[rev-vdW-DF2] elementary step CN_ads → C_ads + N_ads at the Si-terminated TaSi₂(101̄2) surface (remark: this method missed its lab check; the surface itself rearranges): activation barrier from the adsorbed reactant = 0.87 eV
[RPBE//rev-vdW-DF2] loss of one Cl atom from adsorbed Nb(CH₃)₂Cl to the surface, forming Nb(CH₃)₂* and Cl*, on Si-terminated NbSi₂(101̄2) (remark: the surface itself rearranges): activation barrier from the adsorbed reactant = 0.59 eV
[optB88-vdW//rev-vdW-DF2] the reaction Co(Cp)* → Co(cyclo[CCHCHCHCH])* + H* on Co/Si-terminated CoSi(100) precovered with 13.7 Si per nm², 1.17 nm² cell (remark: the same calculation in rev-vdW-DF2 missed its lab check on clean surfaces' barriers; the surface itself rearranges; the layer rearranges into a higher form than its reference, and a lower one may exist): activation barrier from the adsorbed reactant = 1.91 eV
[RPBE//rev-vdW-DF2] elementary step CH₃C(C)CHCC* + * → CH₃C(C)CHC* + C* on Ru(0001): activation barrier from the adsorbed reactant = 0.96 eV
[optB88-vdW//rev-vdW-DF2] decomposition of adsorbed CH₂CCH to adsorbed CHCCH and adsorbed H on the silicon-terminated (101̄1) face of hexagonal MoSi₂ (remark: the same calculation in rev-vdW-DF2 missed its lab check): activation barrier from the adsorbed reactant = 0.84 eV
[r2SCAN+rVV10//rev-vdW-DF2] BHBr₂* dissociation to BBr₂* + H* at the (321) surface of molybdenum (remark: the same calculation in rev-vdW-DF2 missed its lab check): activation barrier from the adsorbed reactant = 0.53 eV, energy of the transition state relative to the gas-phase reactant = -2.64 eV
[optB88-vdW//rev-vdW-DF2] the reaction cyclo[CH(CH2CH3)CH2CH2CH2CH2]* → cyclo[C(CH2CH3)CH2CH2CH2CH2]* + H* on Ir(111) (remark: the same calculation in rev-vdW-DF2 missed its lab check; further bonds break past the saddle): activation barrier from the adsorbed reactant = 0.76 eV, energy of the transition state relative to the gas-phase reactant = -0.21 eV
[rev-vdW-DF2] the reaction AlFI2* → AlFI* + I* on Al-terminated Al3Ti(110) (remark: this method missed its lab check): activation barrier from the adsorbed reactant = 0.18 eV, energy of the transition state relative to the gas-phase reactant = -2.22 eV
[optB88-vdW//rev-vdW-DF2] decomposition of chemisorbed or physisorbed AlHCl₂ to surface-bound AlHCl and Cl on Al/Ir-terminated IrAl(110) (remark: the same calculation in rev-vdW-DF2 missed its lab check; a bond is so stretched that an adsorbate may be little more than its pieces): activation barrier from the adsorbed reactant = 0.39 eV
[RPBE//rev-vdW-DF2] CH₃N* dissociation into CH₃* and N* on the N/Ti-terminated TiN(100) surface: activation barrier from the adsorbed reactant = 3.01 eV
[RPBE//rev-vdW-DF2] CH₃CH₂OH* dissociation to CH₃CH₂O* + H* at the (111) surface of rhodium: activation barrier from the adsorbed reactant = 0.95 eV, energy of the transition state relative to the gas-phase reactant = 1.00 eV
[optB88-vdW//rev-vdW-DF2] the reaction CH3CH(CH3)NCCH3* → CH3C(CH3)NCCH3* + H* on Si-terminated CoSi2(111) (remark: the same calculation in rev-vdW-DF2 missed its lab check): activation barrier from the adsorbed reactant = 1.24 eV